Calculated properties

## SnGePb6 (Pmm2), at 1.5 GPa
DFT-LDA results
DOS near E$_{F}$ (about ±0.2 eV): 0.259 states/eV per atom

## Pb$_{2}$CdTe$_{3}$ (No. 139)
DFT-LDA results
DOS near E$_{F}$ (about ±0.2 eV): 0.180 states/eV per atom

## VPt3Zn2 (P4/mmm), +1.6% biaxial strain in the (001) plane
DFT-LDA results
DOS near E$_{F}$ (about ±0.2 eV): 0.547 states/eV per atom

## Ba$_{2}$PtPdPb$_{4}$ (No. 38), lattice parameters set to Ba$_{2}$PtPdSn$_{4}$ values
MS-B86bl results
DOS near E$_{F}$ (about ±0.2 eV): 0.398 states/eV per atom

## W2Ru3IrCo2 (Pmm2)
DFT-LDA results
DOS near E$_{F}$ (about ±0.2 eV): 0.762 states/eV per atom

## PdCu$_{4}$In (No. 216)
DFT (PBEsol) results
DOS near E$_{F}$ (about ±0.2 eV): 0.328 states/eV per atom

## Ni$_{3}$Au$_{2}$CuSn$_{2}$ (No. 6)
DFT (PBEsol) results
DOS near E$_{F}$ (about ±0.2 eV): 0.558 states/eV per atom

## hcp Ru, +0.75% uniaxial strain parallel to [11$\bar{2}$0]
WC results
DOS near E$_{F}$ (about ±0.2 eV): 0.813 states/eV per atom
average band velocity magnitude at E$_{F}$: 6.451 10⁵ m/s
strain energy: 1.244 meV/atom
axial stress under uniaxial loading (tensile positive): 3.983 GPa

## MnFe$_{6}$ (No. 12)
N12 results
remark: not the ground state
DOS near E$_{F}$ (about ±0.2 eV): 1.662 states/eV per atom
spin polarization near the Fermi level: -6.32 %
largest single-site spin moment (m$_{max}$): 0.716 Bohr magnetons

## W2Nb3C5 (R-3m)
AM05 results
DOS near E$_{F}$ (about ±0.2 eV): 0.407 states/eV per atom

## LaAgInGa2 (Imm2)
WC results
DOS near E$_{F}$ (about ±0.2 eV): 0.279 states/eV per atom

## Rb$_{2}$NbBr$_{2}$I$_{4}$ (No. 139)
WC results
remark: doubtful: a missing or small moment may come from starting with too little spin, or none
DOS near E$_{F}$ (about ±0.2 eV): 1.037 states/eV per atom

## Y$_{2}$Co$_{5}$P$_{2}$ (No. 123)
r2SCAN meta-GGA results
remark: doubtful
DOS near E$_{F}$ (about ±0.2 eV): 0.392 states/eV per atom

## Mo$_{3}$CAs (No. 63), biaxially strained by +0.5% in the (001) plane
r2SCAN meta-GGA results
DOS near E$_{F}$ (about ±0.2 eV): 0.721 states/eV per atom
strain energy: 0.715 meV/atom
average of the two in-plane principal stresses (tension taken as positive): 1.586 GPa

## V$_{3}$TeSe$_{5}$ (No. 8), lattice parameters set to Ta$_{3}$TeSe$_{5}$ values
rVV10 results
remark: doubtful
DOS near E$_{F}$ (about ±0.2 eV): 0.595 states/eV per atom

## Co$_{5}$PbGe (No. 123)
DFT (PBEsol) results
DOS near E$_{F}$ (about ±0.2 eV): 1.667 states/eV per atom
spin polarization near the Fermi level: -78.87 %
shear modulus (VRH average): 34.46 GPa
E$_{VRH}$: 97.10 GPa
elastic constant C$_{11}$: 228.3 GPa
elastic constant C$_{12}$: 137.8 GPa